Calculated properties

A (110) slab of Cu3AsTe4 (space group #121) (sites: 1) was studied in RPA, on RPBE's structures, where its adsorption energy of H in the RPA equals -0.02 eV.
A (100) slab of ScHf3N4 (scandium hafnium nitride) (space group #221) (sites: 1) was studied in RPA, on RPBE's structures, where its adsorption energy of H in the RPA equals -0.71 eV.
The (100) surface of Pd2B (space group Pa-3) (sites: 1) was studied in RPA, on RPBE's structures, where its adsorption energy of H in the RPA equals -0.07 eV, its adsorption energy of S in the RPA equals -1.20 eV and its adsorption energy of H less that of S in the RPA equals 1.13 eV.
A (10-10) slab of NiIrSn2 intermetallic (space group #164) (sites: 1) was studied in RPA, on RPBE's structures, where its adsorption energy of H in the RPA equals -0.73 eV.
A (010) slab of Na4CaMgPd4 intermetallic (space group #65) (sites: 2) was studied in RPA, on RPBE's structures, where its adsorption energy of H in the RPA equals -0.13 eV, its adsorption energy of CO in the RPA equals 0.00 eV and its adsorption energy of H less that of CO in the RPA equals -0.14 eV.
Within RPA, on RPBE's structures, a (011) slab of PdPtGe2 (palladium platinum germanide) (space group #11) (sites: 2) is found to have an adsorption energy of H in the RPA of -0.25 eV, an adsorption energy of CO in the RPA of -0.40 eV and an adsorption energy of H less that of CO in the RPA of 0.15 eV.
A (001) slab of MgRuSi (magnesium ruthenium silicide) (space group #129) (sites: 1) was studied in RPA, on RPBE's structures, where its adsorption energy of H in the RPA equals -0.38 eV, its adsorption energy of CO in the RPA equals -0.48 eV and its adsorption energy of H less that of CO in the RPA equals 0.10 eV.
Within RPA, on RPBE's structures, a (110) slab of Li2PdAu intermetallic (space group #225) (sites: 2) (remark: relaxed again to a volume 8% larger than its try's) is found to have an adsorption energy of H in the RPA of -0.37 eV.
A (001) slab of Mn3Pt intermetallic (space group #115) was studied in RPA, on RPBE's structures, where its adsorption energy of H in the RPA equals -0.37 eV.
A (0001) slab of BaPdZn intermetallic (space group #194) (sites: 1) was studied in RPA, on RPBE's structures (remark: relaxed again to a volume 12% larger than its try's), where its adsorption energy of H in the RPA equals -0.45 eV.
The (10-14) surface of Ti2CO (space group R-3m) (sites: 1) was studied in RPA, on RPBE's structures, where its adsorption energy of H in the RPA equals 0.05 eV.
Within RPA, on RPBE's structures, a (111) slab of YAgSn2 intermetallic (space group #123) (sites: 1) is found to have an adsorption energy of H in the RPA of 0.07 eV, an adsorption energy of CO in the RPA of -0.68 eV and an adsorption energy of H less that of CO in the RPA of 0.75 eV.
Within RPA, on RPBE's structures, a (110) slab of RuN2 (ruthenium nitride) (space group #58) is found to have an adsorption energy of H in the RPA of -0.85 eV, an adsorption energy of CO in the RPA of -1.49 eV and an adsorption energy of H less that of CO in the RPA of 0.64 eV.
Within RPA, on RPBE's structures, the (10-11) surface of YPtAs (space group P-6m2) (sites: 1) is found to have an adsorption energy of H in the RPA of -0.64 eV.
A (100) slab of rocksalt HfC (space group #225) (sites: 1) was studied in RPA, on RPBE's structures, where its adsorption energy of H in the RPA equals -0.44 eV.